Task: estimate the DFT (PBEsol) result for ordered Sn₀.₇₅Ge₀.₂₅O₂ (space group C2/m) (uniaxial strain ε = -3% along [100]).
Answer: electron band mass 0.17 mₑ

Q: What does LAK give for WMoSe₂Te₂ (space group P6̄m2)?
A: The electron band mass is 0.46 mₑ.

Task: estimate the DFT (PBEsol) result for Na₂HfMoO₆ (space group R3) (remark: doubtful).
Answer: electron band mass 0.59 mₑ

Q: What does DFT (PBEsol) give for Li₇NbO₆ (space group R3)?
A: The electron band mass is 2.49 mₑ.

Q: What does DFT (PBE) give for KNaCl2 (space group P-3m1) (+1.5% biaxial strain in the (0001) plane, other dimensions held)?
A: The electron band mass is 0.43 mₑ.

Q: What does PBE+D3(BJ) give for ordered MoS₀.₂₅Se₁.₇₅ (space group Cm) (remark: doubtful)?
A: The electron band mass is 0.53 mₑ.

Q: What does DFT (PBEsol) give for KMgNiO6I (space group P312) (+3.6% biaxial strain in the (0001) plane)?
A: The electron band mass is 0.72 mₑ.

Task: estimate the LDA (VWN) result for HgMg₃S₂Se₂ (space group Cmm2).
Answer: electron band mass 0.16 mₑ

Q: What does LAK give for Y₇GaN₈ (space group P6̄m2) (remark: doubtful)?
A: The electron band mass is 0.54 mₑ.

Q: What does DFT (PBEsol) give for HfGe₄SiN₈ (space group C2/m) (uniaxially strained by -2.25% along [001], zero transverse strain)?
A: The electron band mass is 0.28 mₑ.

Task: estimate the DFT (PBE) result for ordered Sc₀.₈In₀.₂N (space group I4/mmm) (-0.75% (001) biaxial strain) (remark: doubtful: the gap is so narrow that the bands may be inverted).
Answer: electron band mass 0.23 mₑ

Q: What does vdW-DF-cx give for CaGa2Si2O8 (space group P-3c1)?
A: The electron band mass is 0.45 mₑ.

Q: What does DFT (PBE) give for HfSi₂O₆ (space group C222)?
A: The electron band mass is 0.58 mₑ.

Task: estimate the DFT (PBEsol) result for HfMoO₅ (space group C2).
Answer: electron band mass 2.26 mₑ

Task: estimate the r2SCAN meta-GGA result for YLuAl₂O₆ (space group P3̄m1) (+2% (101̄0) biaxial strain).
Answer: electron band mass 0.39 mₑ

Task: estimate the DFT (PBEsol) result for alpha-calcium difluoride (under +4.5% shear between [001] and [110]).
Answer: electron band mass 0.55 mₑ

Q: What does DFT (PBEsol) give for ordered CdS₀.₈Se₀.₂ (space group R3m) (+1.6% (101̄0) biaxial strain, out-of-plane dimension fixed) (remark: doubtful: the differences between the cells may be largely numerical noise or rounding)?
A: The electron band mass is 0.09 mₑ.

Task: estimate the rev-vdW-DF2 result for WCrO₆ (space group P2₁/m).
Answer: electron band mass 1.16 mₑ

Task: estimate the DFT (PBEsol) result for Sr2HfSnO6 (space group P4/mmm) (at 6 GPa).
Answer: electron band mass 0.33 mₑ

Q: What does rev-vdW-DF2 give for WMo₃SeTe₇ (space group P3m1) (+1.5% (0001) biaxial strain) (remark: doubtful: the gap is so narrow that the bands may be inverted)?
A: The electron band mass is 0.46 mₑ.

Q: What does DFT-LDA give for PbAl2S4 (space group Cccm) (-2% biaxial strain in the (001) plane)?
A: The electron band mass is 0.46 mₑ.

Task: estimate the DFT (PBE) result for a sheet of SnZnTe₂.
Answer: electron band mass 0.32 mₑ

Q: What does GFN1-xTB (tight binding) give for rock-salt AgBr (space group Fm-3m)?
A: The electron band mass is 0.60 mₑ.
In the lab, AgBr (Fm-3m) shows an electron mass of 0.29 m_e (weighted average over directions).

Q: What does DFT (PBE) give for LaTaO4 (space group Cmc21) (+1.5% biaxial strain in the (001) plane) (remark: doubtful)?
A: The electron band mass is 1.49 mₑ.